DFT results

formula & symmetry & system & method & remark & result \\
\hline
tetragonal PtRh₄Ti₅ & P4/mmm & - & PET-OMat-S (machine-learned potential) & - & elastic stiffness c44 59.96 GPa; isotropic Poisson ratio (VRH) 0.370; v_L (polycrystal) 5.231 km s⁻¹; S-wave velocity of the polycrystalline material 2.375 km s⁻¹; Debye temperature from elastic constants 322.5 K \\
trigonal PbGeSi & P3̄m1 & - & SevenNet-l3i5 (machine-learned potential) & - & elastic stiffness c44 2.67 GPa; isotropic Poisson ratio (VRH) 0.410 \\
trigonal TiMoSiC₃ & P3m1 & - & PET-OMat-S (machine-learned potential) & doubtful: the cell is unstable against strain in DFT & elastic stiffness c44 29.58 GPa; isotropic Poisson ratio (VRH) 0.360 \\
tetragonal Fe₃VTa₄ & I4/mmm & - & MACE-MPA-0 (machine-learned potential) & - & elastic stiffness c44 70.88 GPa; isotropic Poisson ratio (VRH) 0.344; v_L (polycrystal) 4.793 km s⁻¹; S-wave velocity of the polycrystalline material 2.340 km s⁻¹; Debye temperature from elastic constants 319.3 K \\
tetragonal LiAg₂SbTe₄ & I4̄2m & - & PET-OMAD-S+D3(BJ) (machine-learned potential) & - & elastic stiffness c44 13.04 GPa; isotropic Poisson ratio (VRH) 0.374; v_L (polycrystal) 2.958 km s⁻¹; S-wave velocity of the polycrystalline material 1.327 km s⁻¹; Debye temperature from elastic constants 142.8 K \\
hexagonal Nb₃GeO₆ & P6₃22 & - & MACE-MPA-0 (machine-learned potential) & - & elastic stiffness c44 6.81 GPa; isotropic Poisson ratio (VRH) 0.401 \\
Mn5Fe2Pd7 & P4/mmm & - & PBEsol & not the ground state & elastic stiffness c44 84.19 GPa; largest atomic spin magnetic moment 3.950 Bohr magnetons \\
rhombohedral Sn₄STe₃ & R3m & on the lattice of Ge4STe3 & r2SCAN & - & elastic stiffness c44 69.12 GPa; isotropic Poisson ratio (VRH) 0.348; v_L (polycrystal) 3.973 km s⁻¹; S-wave velocity of the polycrystalline material 1.918 km s⁻¹; Debye temperature from elastic constants 215.2 K \\
trigonal MnZn₂O₃ & P3̄m1 & - & PET-OMat-S (machine-learned potential) & - & elastic stiffness c44 48.96 GPa; isotropic Poisson ratio (VRH) 0.347; v_L (polycrystal) 6.137 km s⁻¹; S-wave velocity of the polycrystalline material 2.970 km s⁻¹; Debye temperature from elastic constants 451.8 K \\
tetragonal CdMgS₂ & P4/mmm & on the lattice of MgCdSe2 & LDA & - & elastic stiffness c44 39.10 GPa; isotropic Poisson ratio (VRH) 0.235; v_L (polycrystal) 4.607 km s⁻¹; S-wave velocity of the polycrystalline material 2.710 km s⁻¹; Debye temperature from elastic constants 325.4 K \\
trigonal MnLaSbO₆ & P312 & - & PET-OMat-S (machine-learned potential) & - & elastic stiffness c44 54.22 GPa; isotropic Poisson ratio (VRH) 0.321; v_L (polycrystal) 6.105 km s⁻¹; S-wave velocity of the polycrystalline material 3.136 km s⁻¹; Debye temperature from elastic constants 438.2 K \\
tetragonal InAuGeS₄ & I4̄ & - & MACE-MPA-0+D3(BJ) (machine-learned potential) & - & elastic stiffness c44 5.74 GPa; isotropic Poisson ratio (VRH) 0.412; v_L (polycrystal) 3.202 km s⁻¹; S-wave velocity of the polycrystalline material 1.238 km s⁻¹; Debye temperature from elastic constants 145.9 K \\
cubic Pd₃Sb & Pm3̄m & - & r2SCAN & - & elastic stiffness c44 40.83 GPa; isotropic Poisson ratio (VRH) 0.390; v_L (polycrystal) 4.334 km s⁻¹; S-wave velocity of the polycrystalline material 1.837 km s⁻¹; Debye temperature from elastic constants 243.9 K \\
tetragonal Bi₂OS₂ & P4/nmm & - & MACE-MPA-0+D3(BJ) (machine-learned potential) & - & elastic stiffness c44 16.44 GPa; isotropic Poisson ratio (VRH) 0.326 \\
hexagonal CoInS₂ & P6₃/mmc & - & MACE-MPA-0 (machine-learned potential) & - & elastic stiffness c44 8.04 GPa; isotropic Poisson ratio (VRH) 0.355; v_L (polycrystal) 3.559 km s⁻¹; S-wave velocity of the polycrystalline material 1.686 km s⁻¹; Debye temperature from elastic constants 210.4 K \\
tetragonal PtRuW₂ & P4/mmm & on the lattice of W2RuNi & PET-OMat-S (machine-learned potential) & - & elastic stiffness c44 255.5 GPa; isotropic Poisson ratio (VRH) 0.289; v_L (polycrystal) 5.904 km s⁻¹; S-wave velocity of the polycrystalline material 3.217 km s⁻¹; Debye temperature from elastic constants 441.5 K \\
rhombohedral AlB₄P₃As₂ & R3m & - & PET-MAD-S 1.6 (machine-learned potential) & - & elastic stiffness c44 88.17 GPa; isotropic Poisson ratio (VRH) 0.176; empirical Vickers hardness estimate 15.22 GPa; v_L (polycrystal) 8.317 km s⁻¹; S-wave velocity of the polycrystalline material 5.215 km s⁻¹; Debye temperature from elastic constants 709.0 K \\
tetragonal HfCdN₂ & I4₁/amd & - & PET-OMat-S (machine-learned potential) & - & elastic stiffness c44 92.54 GPa; isotropic Poisson ratio (VRH) 0.291; v_L (polycrystal) 5.238 km s⁻¹; S-wave velocity of the polycrystalline material 2.845 km s⁻¹; Debye temperature from elastic constants 402.7 K \\
HfW2C2 & R-3m & - & MACE-MPA-0 (machine-learned potential) & - & elastic stiffness c44 147.3 GPa; isotropic Poisson ratio (VRH) 0.307; v_L (polycrystal) 5.858 km s⁻¹; S-wave velocity of the polycrystalline material 3.092 km s⁻¹; Debye temperature from elastic constants 444.6 K \\
SrIrPdO6 & P312 & - & PET-OMat-S (machine-learned potential) & - & elastic stiffness c44 33.91 GPa; isotropic Poisson ratio (VRH) 0.320; v_L (polycrystal) 4.726 km s⁻¹; S-wave velocity of the polycrystalline material 2.433 km s⁻¹; Debye temperature from elastic constants 333.2 K \\
trigonal Nb₇TaN₄ & P3m1 & - & MACE-MPA-0 (machine-learned potential) & - & elastic stiffness c44 46.96 GPa; isotropic Poisson ratio (VRH) 0.375; v_L (polycrystal) 6.077 km s⁻¹; S-wave velocity of the polycrystalline material 2.716 km s⁻¹; Debye temperature from elastic constants 382.8 K \\
trigonal Sc₄AgLi₃Se₈ & P3̄m1 & on the lattice of Li3AgLu4Se8 & PBEsol & - & elastic stiffness c44 15.01 GPa; isotropic Poisson ratio (VRH) 0.253; v_L (polycrystal) 3.975 km s⁻¹; S-wave velocity of the polycrystalline material 2.285 km s⁻¹; Debye temperature from elastic constants 270.7 K \\
cubic Ag₇Co & Fm3̄m & - & PBEsol & not the ground state & elastic stiffness c44 58.84 GPa; largest atomic spin magnetic moment 1.708 Bohr magnetons; isotropic Poisson ratio (VRH) 0.354; v_L (polycrystal) 4.071 km s⁻¹; S-wave velocity of the polycrystalline material 1.936 km s⁻¹; Debye temperature from elastic constants 257.2 K \\
hexagonal BiIn₂Pd₆Sb & P6̄m2 & - & MACE-MPA-0 (machine-learned potential) & - & elastic stiffness c44 17.18 GPa; isotropic Poisson ratio (VRH) 0.431 \\